{"compound": "rhombohedral AlInN₂ (aluminum indium nitride)", "space_group": "R3̄m, #166", "system": "uniaxially strained by +0.75% along [0001]", "method": "HSE06@PBE", "calculated band gap [eV]": 3.21, "measured": "Al0.5In0.5N (alloy, wurtzite, P63mc): optical gap = 2.56 eV (film, sputtered on sapphire, degenerate n-type 10^20-10^21 cm-3, Burstein-Moss shifted)"}
{"compound": "monoclinic In₂YAlN₄ (indium yttrium aluminum nitride)", "space_group": "C2, #5", "method": "PBEsol", "remark": "doubtful: it relaxed to a cell whose proportions differ from the given one's by over 8%", "volume [Å³ per atom]": 14.6}
{"compound": "21R-silicon carbide", "space_group": "R3m, #160", "system": "uniaxially strained by -0.75% along [0001]", "method": "SevenNet-0 (machine-learned potential)", "energy relative to the unstrained cell [meV/atom]": 0.716, "uniaxial stress, positive in tension [GPa]": -2.926}
{"compound": "monoclinic Sn₄Ge₄SeTe₇", "space_group": "Cm, #8", "system": "-0.75% (100) biaxial strain", "method": "r²SCAN", "calculated smallest direct gap [eV]": 0.477}
{"compound": "monoclinic Sc₂Al₃BN₆", "space_group": "Cm, #8", "method": "PET-OMat-S (machine-learned potential)", "remark": "without LO-TO splitting", "top optical phonon [cm⁻¹]": 967}
{"compound": "GeSi4C5", "space_group": "P3m1", "method": "PBEsol", "mean electron mass [electron masses]": 0.34}
{"compound": "cubic ScBa₂BiO₆ (scandium barium bismuth oxide)", "space_group": "Fm3̄m, #225", "system": "P4/mmm-ordered, unlike-pair fraction 100%", "method": "AM05", "remark": "doubtful", "hole mass (harmonic mean over directions) [m_e]": 1.154}
{"compound": "monoclinic Mg₄HfTiO₈ (magnesium hafnium titanium oxide)", "space_group": "C2/m, #12", "method": "r²SCAN", "energy of formation [eV per atom]": -3.20}
{"compound": "VTiGe2", "space_group": "P-6m2", "method": "PBEsol", "calculated band gap [eV]": 0.00}
{"compound": "tetragonal Sr-Hf-Zn compound SrHfZn₂", "space_group": "P4/mmm, #123", "system": "uniaxially strained by +1% along [001]", "method": "PBE", "density of states within about 0.2 eV of the Fermi level [states/eV per atom]": 0.607, "energy relative to the unstrained cell [meV/atom]": 0.310, "uniaxial stress, positive in tension [GPa]": 0.532}
{"compound": "Ru2N", "space_group": "I41/amd", "method": "PBEsol", "energy of formation [eV per atom]": 0.39}
{"compound": "trigonal MoReS₂Se₂", "space_group": "P3m1, #156", "method": "r²SCAN", "density of states within about 0.2 eV of the Fermi level [states/eV per atom]": 0.479}
{"compound": "orthorhombic Pb₂TiSnO₆ (lead titanium tin oxide)", "space_group": "Amm2, #38", "system": "under +2.4% shear between [010] and [001]", "method": "SevenNet-0 (machine-learned potential)", "energy relative to the unstrained cell [meV/atom]": 1.269, "shear stress [GPa]": 1.230}
{"compound": "Ga₆TeSe₂S₃", "system": "2D form, uniaxial Δa/a_0 = +1.6% at fixed transverse dimensions, with a the shortest lattice vector", "method": "r²SCAN", "energy relative to the unstrained cell [meV/atom]": 1.634, "uniaxial stress, positive in tension [N/m]": 1.214}
{"compound": "NaCsSe", "space_group": "P4/nmm", "method": "WC", "energy of formation [eV per atom]": -0.93}
{"compound": "tetragonal CaSrTi₂O₆ (calcium strontium titanium oxide)", "space_group": "P4/mmm, #123", "method": "PBE", "energy of formation [eV per atom]": -3.13}